DFT results

| Compound | Theory | Remark | Binding energy of the complex (neutral defects, isolated defects minus complex) [eV] |
|---|---|---|---|
| a vacancy of Sn beside an adatom of H in free-standing monolayer 1T-SnS2 | HSE06 | not checked against measurements | 1.52 |
| Ni_Mo–V_S complex in free-standing monolayer 2H-MoS2 | r2SCAN+rVV10 | not checked against measurements | 2.05 |